Calculated properties

cyclo-CH2CH2CH2CH2CH2CH adsorbed on Rh(211) by rev-vdW-DF2 → net Bader charge on the adsorbate -0.10 e, work function change on adsorption (one adsorbate per 1.07 nm²) -0.60 eV, highest harmonic wavenumber of the adsorbate 2964 cm-1
BCl3 on unpassivated, bare Ru(0001), undissociated, 0.99 molecules/nm² by r2SCAN+rVV10 (remark: at best metastable, as a reacted form is lower in r2SCAN+rVV10) → net Bader charge on the adsorbate -0.58 e, work function change on adsorption -0.32 eV
Co(CH3C(O)CHC(CH2)O)(acac)2 adsorbed on Co/Si-terminated CoSi(100), acac: acetylacetonate by rev-vdW-DF2 → net Bader charge on the adsorbate -2.00 e, work function change on adsorption (one adsorbate per 1.56 nm²) -0.89 eV, highest harmonic wavenumber of the adsorbate 3086 cm-1
N adatom on clean β-Si3N4(0001), surface concentration 0.67E14 cm-2 by r2SCAN+rVV10 (remark: the surface is metastable, as it has a lower form) → net Bader charge on the adsorbate -0.59 e, vacuum level shift on adsorption 0.04 eV, magnitude of the adsorbate's Hirshfeld spin moment 0.01 μB
Rh(acac) adsorbed on Si-terminated MnP-type RhSi(011) (axes b < a < c), acac: acetylacetonate by rev-vdW-DF2 → net Bader charge on the adsorbate -1.62 e, work function change on adsorption (one adsorbate per 1.58 nm²) -0.39 eV, highest harmonic wavenumber of the adsorbate 3058 cm-1
Hf(N(CH3)2) adsorbed on Si-terminated HfSi(210) (axes b < c < a) by rev-vdW-DF2 → net Bader charge on the adsorbate 0.31 e, work function change on adsorption (one adsorbate per 1.07 nm²) -1.12 eV, highest harmonic wavenumber of the adsorbate 3029 cm-1
O2(ads) on CH2CHCH2-precovered Ir(111) with a CH2CHCH2 areal density of 2.9 × 10^14 cm⁻², 1.03 nm² surface supercell by rev-vdW-DF2 → net Bader charge on the adsorbate -0.82 e, work function change on adsorption 0.26 eV, highest harmonic wavenumber of the adsorbate 635 cm-1
BNB adsorbed on Mo(321) by rev-vdW-DF2 → net Bader charge on the adsorbate -1.56 e, work function change on adsorption (one adsorbate per 1.11 nm²) 0.10 eV, highest harmonic wavenumber of the adsorbate 1005 cm-1
CH3C(CH3)N surface species on a NiSi2(111) slab with silicon termination by rev-vdW-DF2 → net Bader charge on the adsorbate -0.74 e, work function change on adsorption (one adsorbate per 1.15 nm²) -0.66 eV, highest harmonic wavenumber of the adsorbate 3057 cm-1
atomic Ru adsorbed on Ru/Si-terminated CsCl-type RuSi(110) by rev-vdW-DF2 → net Bader charge on the adsorbate -0.67 e, work function change on adsorption (one adsorbate per 0.97 nm²) -0.33 eV, highest harmonic wavenumber of the adsorbate 189 cm-1
AlMe2Cl adsorbed on bare Cu(110), coverage 0.93 per nm², intact by r2SCAN+rVV10 → net Bader charge on the adsorbate 0.11 e, work function change on adsorption -0.26 eV
Co(acac)3 adsorbed on hydroxylated α-Al2O3(0001), with 15.3 bridging OH per nm², coverage 0.73 per nm², intact by r2SCAN+rVV10 → net Bader charge on the adsorbate -0.02 e, vacuum level shift on adsorption 0.24 eV